Calculated properties

B2GP-PLYP-D3(BJ)//ωB97X-D3(BJ) predicts that the loss of I⁻ from SiBr2I on gas-phase electron attachment to leave neutral SiBr2 (remark: not checked against measurements) has a reaction threshold energy from thermochemistry at 0 K of -1.41 eV.
ωB97M-V//ωB97X-D3(BJ) predicts that the gas-phase dissociative electron attachment e⁻ + AlMe(OH) → AlMe + OH⁻ (remark: not checked against measurements) has a reaction threshold energy from thermochemistry at 0 K of 2.12 eV.
B2GP-PLYP-D3(BJ)//ωB97X-D3(BJ) predicts that the gas-phase dissociative electron attachment e⁻ + Nb(vinyl)F4 → Nb(vinyl)F3⁻ + F (remark: not checked against measurements; a ground state's spin is unsure) has a reaction threshold energy from thermochemistry at 0 K of 4.22 eV.
ωB97M-V//ωB97X-D3(BJ) gives the gas-phase DEA reaction GeBr2I + e⁻ → GeBrI⁻ + Br (remark: not checked against measurements) a reaction threshold energy from thermochemistry at 0 K of -0.28 eV.
r2SCAN-D4//ωB97X-D3(BJ) gives the gas-phase dissociative electron attachment e⁻ + Ru(EtCp) → Ru⁻ + EtCp (remark: not checked against measurements; an atom's spin-orbit lowering may be too small) a reaction threshold energy from thermochemistry at 0 K of 2.25 eV.
PBE0-D3(BJ)//ωB97X-D3(BJ) predicts that the gas-phase ion-pair dissociation e⁻ + NHBr → NH⁺ + Br⁻ + e⁻ (remark: not checked against measurements; a ground state's spin is unsure) has a reaction threshold energy from thermochemistry at 0 K of 12.67 eV.
r2SCAN-D4//ωB97X-D3(BJ) predicts that the gas-phase EI fragmentation Mo(CF3)F5 + e⁻ → [Mo(CF3)F4]⁺ (rearrangement ion) + F + 2e⁻ (remark: not checked against measurements) has a reaction threshold energy from thermochemistry at 0 K of 13.32 eV.
CCSD(T)//ωB97X-D3(BJ) gives the gas-phase dissociative ionization e⁻ + Si(O)Me2 → Si(O)Me + CH3⁺ + 2 e⁻ (remark: not checked against measurements) a reaction threshold energy from thermochemistry at 0 K of 13.42 eV.
ωB97M-V//ωB97X-D3(BJ) gives the gas-phase electron-impact dissociative ionization SO(OH)2 + e⁻ → H⁺ + SO2(OH) + 2e⁻ (parent molecule: sulfurous acid) (remark: not checked against measurements) a reaction threshold energy from thermochemistry at 0 K of 17.27 eV.
PBE0-D3(BJ)//ωB97X-D3(BJ) gives dissociative electron capture by Zn(SiCl3)Cl in the gas phase giving ZnCl + SiCl3⁻ (remark: not checked against measurements) a reaction threshold energy from thermochemistry at 0 K of 0.16 eV.
ωB97M-V//ωB97X-D3(BJ) predicts that the gas-phase dissociative electron attachment e⁻ + GaMe2I → GaMeI + CH3⁻ (remark: not checked against measurements) has a reaction threshold energy from thermochemistry at 0 K of 3.08 eV.
r2SCAN-D4//ωB97X-D3(BJ) gives the gas-phase dissociative electron attachment e⁻ + SnMe2Br → SnMe2⁻ + Br (remark: not checked against measurements) a reaction threshold energy from thermochemistry at 0 K of 1.79 eV.